First-principles data

MS1 run on Pb3MgS2SeTe (I4mm, #107), +1.6% uniaxial deformation along [110], cell otherwise fixed finished: energy at which optical absorption first reaches 10 per micrometre = 1.627 eV, R(589 nm) = 46.21 %, n(589 nm) = 4.649, Im(ñ) at 589 nm = 1.632, n(193 nm) = 1.234, Im(ñ) at 193 nm = 1.818
optB88-vdW run on SrPtBr6 (R-3m) (remark: doubtful) finished: average electron effective mass = 0.26 m₀
DFT-r2SCAN run on Ni2Au3Sr (P6/mmm, #191) finished: ΔEf = -0.3 eV atom⁻¹
optB88-vdW run on MgIn2HfO6 (R-3) finished: average electron effective mass = 0.34 m₀
HSEsol run on Cu3NbV2 (P4/mmm, #123) finished: K0 = 184 GPa
MACE-MPA-0 (machine-learned potential) run on NiCaO3 (Pm-3m, #221) (remark: without LO-TO splitting) finished: highest phonon wavenumber at q = 0 (without LO–TO splitting) = 489 1/cm
evGW0@r2SCAN run on La2Te2S (R-3m) finished: calculated band gap Eg = 2.2 eV
DFT-r2SCAN run on Mo2Ti2CN (Imm2, #44), biaxially strained by -4.5% in the (100) plane, cell otherwise fixed finished: mean NN distance = 2.025 angstrom, minimum first-shell distance around Ti = 2.001 angstrom, largest Ti–ligand distance in the first coordination shell = 2.089 angstrom
DFT-PBEsol run on AlIn2PAs2 (Pm, #6) finished: harmonic average of the effective mass of holes over crystal directions = 0.094 m₀, median energy of optical excitations = 3.752 eV
PET-OMat-S (machine-learned potential) run on Mg4AuCu2Al (C2/m) (remark: doubtful) finished: ΔEf = -0.2 eV atom⁻¹
EAM (force field) run on FePd (Pm-3m, #221) (remark: not the ground state) finished: K0 = 170 GPa
DFT-r2SCAN run on Hf3Ba4S10 (I4/mmm, #139), +1.2% [100]/[001] shear strain finished: elastic strain energy = 0.336 meV per atom, tangential stress = 0.344 GPa
DFT-r2SCAN run on Cu6Pd2AuPt3 (I4mm, #107), biaxially strained by +3% in the (100) plane, cell otherwise fixed finished: mean NN distance = 2.654 angstrom, minimum first-shell distance around Cu = 2.640 angstrom, largest Cu–ligand distance in the first coordination shell = 2.847 angstrom
GAM run on Sc4SiTe3 (Pm-3m) finished: cell volume per atom = 24 Å³/atom
DFT-HSE06 run on Mo3Sb (Pm-3n, #223), +3% biaxial strain parallel to (001) finished: calculated band gap Eg = 0.0 eV
PET-OMat-S (machine-learned potential) run on Sr6CTeCl6 (P4/mmm, #123) finished: elastic modulus C44 = 11.77 GPa, Poisson's ratio (Voigt–Reuss–Hill average) = 0.234, aggregate compressional wave velocity VP = 3.974 km s⁻¹, transverse wave speed cT in a polycrystalline solid = 2.343 km s⁻¹, ΘD (elastic) = 243.1 K
MACE-MPA-0 (machine-learned potential) run on LiSe8 (Cm, #8) (remark: doubtful: it relaxed to a cell whose proportions differ from the given one's by over 8%) finished: min. optical phonon freq. at Γ (imag. as negative) = -86.10 1/cm
DFT-r2SCAN run on BaCF (C2/m, #12), +3% [100]/[010] shear strain finished: calculated direct gap Eg,dir = 3.682 eV
HSE06+D3 run on C4H20Cl6Ir2O6 (P-1, #2), ε_[100] = +3%, uniaxial finished: calculated band gap Eg = 3.8 eV
DFT-HSE06 run on GaInCu2O4 (R-3m, #166) finished: average electron effective mass = 0.48 m₀
DFT-PBEsol run on CaV3O8 (P21/m) (remark: doubtful: the gap is so narrow that the bands may be inverted) finished: average electron effective mass = 2.81 m₀
DFT-r2SCAN run on magnesium metagermanate (Pbca, #61), -0.75% biaxial strain parallel to (001) finished: average electron effective mass = 0.39 m₀
rev-vdW-DF2+SOC run on VTe2 (P63mc), at 1 GPa (remark: doubtful) finished: total magnetic moment per atom = 0.2 μ_B/atom
evGW0@r2SCAN run on Hf2S3Se (Cm, #8) finished: calculated band gap Eg = 2.6 eV